orthorhombic YGe3 (010) grown on cubic ZnS (110); r²SCAN+rVV10; d_min (film–substrate) 2.61 Å; interface dipole -1.88 eV
Zr6Al2O in Fm-3m, cubic, (110) facet; r2SCAN; surface energy σ 1.9 J/m2
cubic GeTe (111)/rhombohedral Ca2AsI (0001) heterointerface; r²SCAN+rVV10 with HSE06 band edges; valence band discontinuity ΔEv (positive if higher in GeTe) 0.112 eV; conduction band discontinuity ΔEc (positive if higher in GeTe) -1.71 eV
Na2AlSi3ON5 in P21, monoclinic; r2SCAN; smallest commensurate supercell area on GaN(0001) with strain ≤ 2% 53 Å²; misfit strain for the best simple lattice match to GaN(0001) 14.0 %
Si1−xGex (x = 0.3125)/Si1−xGex (x = 0.25) interface grown on Si(001); HSE06 + spin-orbit coupling; conduction band discontinuity ΔEc (positive if higher in Si0.75Ge0.25) -0.0231 eV; valence band discontinuity ΔEv (positive if higher in Si0.6875Ge0.3125) 0.0630 eV; calculated band gap Eg of Si0.6875Ge0.3125 0.896 eV; calculated band gap Eg of Si0.75Ge0.25 0.935 eV
CaZrO3/SrTiO3 interface grown on SrTiO3(001); a dielectric-dependent hybrid + spin-orbit coupling (remark: this method failed a lab check: barrier for electrons); conduction band discontinuity ΔEc (positive if higher in SrTiO3) -2.06 eV
Sb/SiGe (100) Schottky contact; r2SCAN; interface energy per unit area 0.626 J/m2
cubic NaBr (100)/tetragonal FeGa3 (001) heterointerface; r²SCAN+rVV10 with HSE06 band edges; valence band discontinuity ΔEv (positive if higher in NaBr) -2.89 eV; conduction band discontinuity ΔEc (positive if higher in NaBr) 1.52 eV
tetragonal BiOBr (001) grown on emplectite BiCuS2 (001); r²SCAN+rVV10; work of separation 0.269 J/m2; d_min (film–substrate) 3.45 Å; interface dipole -0.00133 eV
R-3c Ga2O3(01-12) on Pnna SnWO4(010); r²SCAN+rVV10 with HSE06 band edges; valence band discontinuity ΔEv (positive if higher in Ga2O3) -2.13 eV; conduction band discontinuity ΔEc (positive if higher in Ga2O3) 0.722 eV
MoSe2/PtTeS bilayer; r²SCAN+rVV10 with HSE06 band edges; conduction band discontinuity ΔEc (positive if higher in MoSe2) 1.26 eV
tetragonal BaNb4O6 (001) grown on monoclinic Ni3Sn4 (001), coincidence cell 2; r²SCAN+rVV10; work of separation 1.14 J/m2; d_min (film–substrate) 2.08 Å; work function difference (BaNb4O6 minus Ni3Sn4) -0.984 eV
hexagonal Sm (0001) grown on orthorhombic LaAsTe (101); r²SCAN+rVV10; d_min (film–substrate) 2.84 Å; interface dipole -0.392 eV
scheelite-type CaZnF4 (101)/rhombohedral B6As (01-12) heterointerface; r²SCAN+rVV10 with HSE06 band edges; valence band discontinuity ΔEv (positive if higher in CaZnF4) -4.39 eV; conduction band discontinuity ΔEc (positive if higher in CaZnF4) 0.0467 eV
InSe (0001) [P-6m2]/orthorhombic YF3 (101) heterointerface; r²SCAN+rVV10 with HSE06 band edges; valence band discontinuity ΔEv (positive if higher in InSe) 4.94 eV; conduction band discontinuity ΔEc (positive if higher in InSe) -4.27 eV
Er2OsIr in P4/mmm, tetragonal, (210) facet; r2SCAN; work function φ 3.3 eV
film of AuCa on a-HfO2; r2SCAN (remark: a learned potential made the glass); vacuum WF of the gate electrode with the dielectric removed 2.80 eV; unrelaxed work of adhesion 2.27 J/m2
cubic SrTiO3 (110)/M'-type GdTaO4 (001) heterointerface; r²SCAN+rVV10 with HSE06 band edges (remark: 4f levels left out); valence band discontinuity ΔEv (positive if higher in SrTiO3) 0.735 eV; conduction band discontinuity ΔEc (positive if higher in SrTiO3) -1.53 eV
Zn4In2O7 in P63/mmc, hexagonal; r2SCAN; volume 13 Å^3/atom
P63/mmc MoSe2(0001) on F-43m BeS(111)B; r²SCAN+rVV10; work of separation 0.500 J/m2; d_min (film–substrate) 2.30 Å; interface dipole -0.832 eV
Y (0001)–single-layer WSe2 interface; r²SCAN+rVV10; rigid work of separation 1.92 J/m2; equilibrium interlayer distance deq 2.42 Å; contact work function 3.34 eV; ΔE_vac on adding the sheet 1.08 eV
face-centered cubic Pt (111) grown on 4H SiC (11-20); r²SCAN+rVV10; d_min (film–substrate) 2.11 Å; interface dipole 0.338 eV
cubic ScSb (100) contact on orthorhombic Sr2Ge (001); r²SCAN+rVV10 with HSE06 band edges (remark: this method failed a lab check: a barrier's change between two metals on one substrate); Ec − EF at the interface 0.633 eV; EF − Ev at the interface 0.150 eV
Re(0001) on TaN-ended TaN(11−21) (ε-TaN structure); r²SCAN+rVV10; work of separation 3.78 J/m2; adhesion energy Wad (capped at twice the metal's surface energy) 3.78 J/m2; Young–Dupré contact angle 79.7 degrees; interlayer distance at the interface 2.05 Å
hexagonal BeO (10-10)/monoclinic Li3TaO4 (010) heterointerface; r²SCAN+rVV10 with HSE06 band edges; valence band discontinuity ΔEv (positive if higher in BeO) -0.335 eV; conduction band discontinuity ΔEc (positive if higher in BeO) 3.10 eV
InxAl1−xAs (x = 0.9375)/InxAl1−xSb (x = 0.25) interface grown on In0.25Al0.75Sb(001); HSE06 + spin-orbit coupling; conduction band discontinuity ΔEc (positive if higher in In0.25Al0.75Sb) 1.46 eV; valence band discontinuity ΔEv (positive if higher in In0.9375Al0.0625As) -0.138 eV; calculated band gap Eg of In0.9375Al0.0625As 0.100 eV; calculated band gap Eg of In0.25Al0.75Sb 1.42 eV
In0.5625Al0.125Ga0.3125As/In0.6875Al0.3125P on InP(001); HSE06 + spin-orbit coupling; conduction band discontinuity ΔEc (positive if higher in In0.6875Al0.3125P) 0.650 eV; valence band discontinuity ΔEv (positive if higher in In0.5625Al0.125Ga0.3125As) 0.414 eV; calculated band gap Eg of In0.5625Al0.125Ga0.3125As 0.771 eV; calculated band gap Eg of In0.6875Al0.3125P 1.83 eV
R-3m Bi(01-12) on Fm-3m NaI(110); r²SCAN+rVV10; d_min (film–substrate) 3.52 Å; interface dipole 0.145 eV
tetragonal MnGa (001) grown on orthorhombic CaTiO3 (010); r²SCAN+rVV10 (remark: this method failed a lab check: work of separation); work of separation 2.34 J/m2
Ba0.5Pb0.5Hf0.25Sn0.75O3/SrHfxSn1−xO3 (x = 0.25) interface grown on Ba0.5Pb0.5Hf0.25Sn0.75O3(001); a dielectric-dependent hybrid + spin-orbit coupling (remark: this method failed a lab check: barrier for electrons); conduction band discontinuity ΔEc (positive if higher in SrHf0.25Sn0.75O3) 0.272 eV
hexagonal WSe2 (0001) grown on monoclinic Al2O3 (100); r²SCAN+rVV10; work of separation 0.397 J/m2; d_min (film–substrate) 3.24 Å; interface dipole -0.107 eV
Pt2Si/Ge (100) Schottky contact; r2SCAN; interface energy per unit area 0.573 J/m2